DFT results

rev-vdW-DF2 predicts that a (110) film of Ti2NbRu3 (about 9 Å thick ({110} on the underlying cubic axes)) has an electronic DOS in a window of about ±0.2 eV centered on the Fermi energy of 0.710 states/eV per atom.
HSE06 predicts that the (10-11) facet of Ni$_{2}$Se$_{3}$ (R-3c, no. 167) (7.5 Å thin film) has an electronic DOS in a window of about ±0.2 eV centered on the Fermi energy of 0.397 states/eV per atom.
rVV10 predicts that a free-standing 2D crystal of TaMoS$_{3}$Se (Cm, no. 8) (3L) has an electronic DOS in a window of about ±0.2 eV centered on the Fermi energy of 0.563 states/eV per atom.
r2SCAN+rVV10 gives the (10-10) facet of Sc$_{4}$PdNi$_{3}$ (R-3m, no. 166) (5.2 Å thin film) an electronic DOS in a window of about ±0.2 eV centered on the Fermi energy of 0.699 states/eV per atom.
r2SCAN predicts that CaZn$_{2}$Bi$_{2}$ (P-3m1, no. 164) has an electronic DOS in a window of about ±0.2 eV centered on the Fermi energy of 0.043 states/eV per atom.
vdW-DF3-opt2 gives Zr$_{2}$MoGe$_{2}$ (P4/mbm, no. 127) an electronic DOS in a window of about ±0.2 eV centered on the Fermi energy of 0.346 states/eV per atom.
r2SCAN gives the (100) facet of HfZr$_{2}$Ga$_{2}$ (P4/mbm, no. 127) (7.2 Å thin film) an electronic DOS in a window of about ±0.2 eV centered on the Fermi energy of 1.285 states/eV per atom.
rVV10 gives NpPd$_{2}$Si$_{2}$ (I4/mmm, no. 139) (remark: not the ground state) an electronic DOS in a window of about ±0.2 eV centered on the Fermi energy of 1.126 states/eV per atom, a spin polarization P close to the Fermi level of 36.83 % and a largest local spin magnetic moment μ$_{spin}$ of 3.415 Bohr magnetons.
r2SCAN predicts that the (10-10) facet of Zr$_{3}$RhGa$_{5}$ (P-62m, no. 189) (5.7 Å thin film) has an electronic DOS in a window of about ±0.2 eV centered on the Fermi energy of 0.663 states/eV per atom.
HSE06 gives the (100) facet of MnNi$_{2}$Cu (I4/mmm, no. 139) (7.2 Å thin film) an electronic DOS in a window of about ±0.2 eV centered on the Fermi energy of 0.314 states/eV per atom, a spin polarization P close to the Fermi level of -30.88 % and a largest local spin magnetic moment μ$_{spin}$ of 4.229 Bohr magnetons.
HSEsol predicts that the (10-10) facet of CuPd$_{6}$AuSn$_{4}$ (P-3m1, no. 164) (11.7 Å thin film) has an electronic DOS in a window of about ±0.2 eV centered on the Fermi energy of 0.319 states/eV per atom.
r2SCAN+rVV10 predicts that the (11-20) facet of SrCaNiZn (R3m, no. 160) (6.3 Å thin film) has an electronic DOS in a window of about ±0.2 eV centered on the Fermi energy of 0.687 states/eV per atom.
PBEsol+SOC predicts that the (100) facet of UPS (P4/nmm, no. 129) (7.4 Å thin film) has an electronic DOS in a window of about ±0.2 eV centered on the Fermi energy of 1.659 states/eV per atom, a largest local spin magnetic moment μ$_{spin}$ of 1.498 Bohr magnetons and a maximum on-site orbital magnetic moment (absolute value) of 1.823 Bohr magnetons.
HSE06 gives the (110) facet of CuGaGe (F-43m, no. 216) (6.1 Å thin film) an electronic DOS in a window of about ±0.2 eV centered on the Fermi energy of 0.447 states/eV per atom.
HSE06 predicts that MgLaCu2Ga2 (P-3m1) has an electronic DOS in a window of about ±0.2 eV centered on the Fermi energy of 0.470 states/eV per atom.
r2SCAN+rVV10 gives the (010) facet of TiCoP (Pnma, no. 62) (5.3 Å thin film) an electronic DOS in a window of about ±0.2 eV centered on the Fermi energy of 0.849 states/eV per atom.